First-principles data

At the LAK on r2SCAN geometries level, a Ga atom (bonded to 5 O; 3.28 Å from the defect) at an O vacancy holding one H (charge +1; as H on metal; the missing O was bonded to 3 In and 1 Ga; nearest metals Ga at 1.9 Å, In at 2.5 Å, In at 2.5 Å, In at 2.6 Å and Ga at 3.3 Å) in low-density amorphous InGaZnO4 (5.53 g/cm³) (remark: such values missed their lab check; a learned potential made the glass) shows a quadrupole coupling C_Q of ⁷¹Ga of 11.7 MHz.